LDA gives Sn₂Zr₂SSe₇ (Cm, monoclinic) (-4.5% biaxial strain parallel to (100), zero out-of-plane strain) a density of states within about 0.4 eV of the Fermi level of 0.241 states/eV per atom.
GGA-PBEsol gives TiW₃S₇Se (P3m1, trigonal) a density of states within about 0.4 eV of the Fermi level of 0.146 states/eV per atom.
r²SCAN+rVV10 gives Fe₂Ba₃O₅S (P4/mmm, tetragonal) a density of states within about 0.4 eV of the Fermi level of 0.200 states/eV per atom, a spin polarisation near the Fermi level of -54.12 % and a largest spin moment on one atom of 3.857 μB.
GGA-PBE predicts that Ru₁₁Mo (R32, rhombohedral) ([11̄00] axis strained by +1%, remaining dimensions unchanged) has a density of states within about 0.4 eV of the Fermi level of 0.912 states/eV per atom, an energy relative to the unstrained cell of 2.273 meV/atom and a uniaxial stress, positive in tension of 5.216 GPa.
GGA-PBEsol gives NbTaRuO₆ (C2/m, monoclinic) (remark: doubtful) a density of states within about 0.4 eV of the Fermi level of 0.391 states/eV per atom.
PBE+D3(BJ) gives Mo2VReS8 (Pmm2) a density of states within about 0.4 eV of the Fermi level of 0.411 states/eV per atom.
PBE+D3(BJ) predicts that Ta₂ZrHfS₈ (P2/m, monoclinic) (uniaxially strained by -2% along [010]) has a density of states within about 0.4 eV of the Fermi level of 0.332 states/eV per atom, an energy relative to the unstrained cell of 4.044 meV/atom and a uniaxial stress, positive in tension of -3.320 GPa.
r²SCAN predicts that PbSi5C3Ge3 (P3m1) (at 16 GPa) (remark: doubtful) has a density of states within about 0.4 eV of the Fermi level of 0.241 states/eV per atom.
GGA-PBEsol predicts that Co₆Nb₇ (R3̄m, rhombohedral) (ε_biax = -1% in the (0001) plane) has a density of states within about 0.4 eV of the Fermi level of 1.061 states/eV per atom, an energy relative to the unstrained cell of 3.782 meV/atom and a mean in-plane stress, positive in tension of -4.193 GPa.
GGA-PBE gives VZrHfN₃ (P3m1, trigonal) (remark: doubtful) a density of states within about 0.4 eV of the Fermi level of 0.544 states/eV per atom.
PBE+D3(BJ) gives InAs (Immm, orthorhombic) a density of states within about 0.4 eV of the Fermi level of 0.541 states/eV per atom.
rev-vdW-DF2 gives VCuSeTe (Pmm2, orthorhombic) a density of states within about 0.4 eV of the Fermi level of 0.961 states/eV per atom and a largest spin moment on one atom of 0.251 μB.